Task: estimate the vdW-DF-C09 result for Ag₃Zn in P6₃/mmc (remark: doubtful: the cell and its end members may not have kept one structure).
Answer: energy of mixing from Zn and Ag in the P63/mmc structure -60.66 meV/atom

Task: estimate the DFT (PBEsol) result for a (100) film of TiNbO4 (about 10 Å thick ({110} on the underlying tetragonal axes)).
Answer: lattice constant a 2.956 Å, lattice constant b 6.755 Å, mean distance to the nearest neighbour 1.914 Å and height between the outermost atoms 9.116 Å

Task: estimate the SCAN result for a (110) thin film of barium chloride (roughly 10 Å in thickness, outermost Ba sites occupied by Pb).
Answer: electron affinity 3.3 eV

Task: estimate the PET-OMAD-S (machine-learned potential) result for Pd₄S₃Se₅ in R3.
Answer: volume 18 Å³/atom

Q: What does rSCAN give for V_Si (q = 0) (site 1 of 2) in O₈ScSi₂Ta in I4̄m2 (36-atom supercell, referenced to the pure elements) (remark: doubtful: it includes the strain energy of another functional's geometry)?
A: The defect formation energy is 12.7 eV.

Q: What does DFT (PBE) give for Se_S (q = 0) in a sheet of Ga₂SSe (periodic cell with 48 atoms)?
A: The electron affinity is 3.7 eV.

Task: estimate the PBE+D3 result for V_Cu (q = 0) (site 2 of 2) in AlCu₂InSe₄ in I4̄ (periodic cell with 32 atoms).
Answer: computed widest gap near the Fermi level 0.648 eV and computed gap between filled and empty levels 0.000 eV

Q: What does DFT (PBE) give for the Cs₂HfS₃ (010) surface in P2₁/m (d_slab = 7.7 Å)?
A: The electron affinity is 1.7 eV.